{"formula": "the reaction SiH2OH* → SiH2* + OH* on Ru(10-15)", "xc": "harmonic transition-state theory on optB88-vdW//rev-vdW-DF2", "remark": "the same calculation in rev-vdW-DF2 missed its lab check on barriers; a bond is so stretched that an adsorbate may be little more than its pieces; the barrier may be far too high, as the path may not begin at the reactant's lowest pose", "log10 k_fwd (s⁻¹) at 200 °C": 2.4, "log10 k_fwd (s⁻¹) at 300 °C": 4.2, "log10 k_fwd (s⁻¹) at 400 °C": 5.4}